* monoclinic W6Ta (space group C2/m, monoclinic), (001) face, 14.0 Å film: PBEsol work function φ 4.16 eV
* tetragonal Sn2Ag2Sr (space group I4/mmm, tetragonal), (100) face, 4.6 Å film: vdW-DF2 work function φ 3.88 eV